First-principles data

Crystal, System, Functional, Remark, Lower limit of lg(r_TiN(100)/r_Si3N4) at 150 °C, Lower limit of lg(r_TiN(100)/r_Si3N4) at 250 °C, Lower limit of lg(r_TiN(100)/r_Si3N4) at 350 °C, Upper bound on log10(r_TiN(100)/r_Si3N4) at 150 °C, Upper bound on log10(r_TiN(100)/r_Si3N4) at 250 °C, Upper bound on log10(r_TiN(100)/r_Si3N4) at 350 °C
bare TiN(100) versus amorphous Si3N4 with 4.3 NH2 and 4.3 NH per nm², "initial uptake of tricarbonyl(trimethylenemethane)ruthenium after the inhibitor aniline (100 Pa; a full layer wherever it stays), precursor at 10 Pa", transition-state theory on optB88-vdW//r2SCAN+rVV10 (no better than guessing on published processes), "r2SCAN+rVV10 missed its lab check on sticking probabilities; first steps on ideal surfaces, not a film's selectivity; one patch of a glass that a learned potential made; the limits are for a further step that takes 1 s or no time; the slab has a lower form; this approach missed its lab check on selectivity; uptake on TiN(100) is rough", -49.5, -40.4, -34.2, -44.6, -35.0, -29.8